Calculated properties

barium calcium aluminum oxide (Ba₂CaAl₂O₆) (space group R3̄m), temperature: 600 by DFT-r2SCAN → c-axis κ_lat at 600 K from first-principles Boltzmann transport (r²SCAN) 1.10 W/(m·K)
YAG (yttrium aluminum garnet), temperature: 600 by DFT-r2SCAN → c-axis κ_lat at 600 K from first-principles Boltzmann transport (r²SCAN) 5.09 W/(m·K)